Computed values

| crystal | case | functional | remark | result |
|---|---|---|---|---|
| a-In–Ga–Zn–O with cation ratio In:Ga:Zn = 2:1:3 | O atom (bonded to 2 In and 2 Zn; 3.53 Å from the defect) at an O vacancy holding two H (charge +2; as one H on metal and a hydroxyl; the missing O was bonded to 3 In and 1 Zn; nearest metals In at 2.1 Å, In at 2.1 Å, Zn at 2.5 Å, In at 2.6 Å and Zn at 3.2 Å) | DFT-r2SCAN | such values missed their lab check; a learned potential made the glass | quadrupole coupling C_Q of ¹⁷O 3.46 MHz; field-gradient asymmetry η 0.24 |
| amorphous Ga-Zn mixed oxide with a molar Ga-to-Zn ratio of 5:1 | O atom (bonded to 3 Ga; 2.92 Å from the defect) at an O vacancy (charge 0; the missing O was bonded to 3 Ga; nearest metals Ga at 1.5 Å, Ga at 1.6 Å, Ga at 2.1 Å, Ga at 3.6 Å and Ga at 3.7 Å) | HSE06 on r2SCAN geometries | such values missed their lab check; a learned potential made the glass | quadrupole coupling C_Q of ¹⁷O 4.16 MHz |
| amorphous In-Ga-Zn oxide (In:Ga:Zn = 1:4:1) | O atom (bonded to 2 Ga and 1 Zn; 2.54 Å from the defect) at an O vacancy holding one H (charge -1; as H on metal; the missing O was bonded to 2 Ga and 1 Zn; nearest metals Ga at 1.3 Å, Ga at 1.7 Å, Zn at 2.1 Å, Ga at 3.0 Å and Ga at 3.5 Å) | LAK on r2SCAN geometries | such values missed their lab check; a learned potential made the glass; metals trap two of the electrons, and in HSE06 such forms are almost never as stable as charge +1; the sign means little, as η is near 1 | quadrupole coupling C_Q of ¹⁷O 4.93 MHz |
| a-In–Ga–Zn–O with cation ratio In:Ga:Zn = 2:1:2 | O atom (bonded to 1 In and 2 Ga; 3.81 Å from the defect) at an O vacancy (charge +2; the missing O was bonded to 2 In and 1 Ga; nearest metals Ga at 2.0 Å, In at 2.4 Å, In at 2.4 Å, Zn at 3.1 Å and Ga at 3.3 Å) | DFT-r2SCAN | such values missed their lab check; a learned potential made the glass | quadrupole coupling C_Q of ¹⁷O 5.70 MHz; field-gradient asymmetry η 0.40 |
| amorphous In-Ga-Zn oxide (In:Ga:Zn = 5:1:3) | O atom (bonded to 2 In, 1 Ga and 1 Zn; 3.35 Å from the defect) at interstitial H (charge -1; as H on metal; nearest metals Zn at 1.7 Å, In at 1.9 Å, Zn at 2.6 Å, In at 3.2 Å and In at 3.3 Å) | DFT-r2SCAN | such values missed their lab check; a learned potential made the glass; usually not the lowest form at this charge; includes a lasting rearrangement of the glass | quadrupole coupling C_Q of ¹⁷O 3.51 MHz; field-gradient asymmetry η 0.30 |
| amorphous In-Zn oxide (In:Zn = 2:1) | O atom (bonded to 3 In and 1 Zn; 3.42 Å from the defect) at interstitial H (charge -1; as H on metal; nearest metals Zn at 1.7 Å, In at 1.9 Å, Zn at 2.8 Å, Zn at 3.0 Å and Zn at 3.4 Å) | HSE06 on r2SCAN geometries | such values missed their lab check; a learned potential made the glass; usually not the lowest form at this charge; includes a lasting rearrangement of the glass; the sign means little, as η is near 1 | quadrupole coupling C_Q of ¹⁷O 2.86 MHz |
| amorphous In-Ga oxide (In:Ga = 1:5) | O atom (bonded to 1 In and 2 Ga; 3.32 Å from the defect) at interstitial H (charge -1; as a hydroxyl; nearest metals Ga at 2.6 Å, Ga at 2.7 Å, Ga at 2.8 Å, Ga at 2.9 Å and Ga at 3.0 Å) | LAK on r2SCAN geometries | such values missed their lab check; a learned potential made the glass; metals trap two of the electrons, and in HSE06 such forms are almost never as stable as charge +1; includes a lasting rearrangement of the glass | quadrupole coupling C_Q of ¹⁷O 3.32 MHz |
| amorphous In2O3 | O atom (bonded to 4 In; 3.12 Å from the defect) at an O vacancy holding two H (charge +2; as one H on metal and a hydroxyl; the missing O was bonded to 4 In; nearest metals In at 2.0 Å, In at 2.3 Å, In at 2.4 Å, In at 2.9 Å and In at 4.0 Å) | HSE06 on r2SCAN geometries | such values missed their lab check; a learned potential made the glass | quadrupole coupling C_Q of ¹⁷O 3.59 MHz |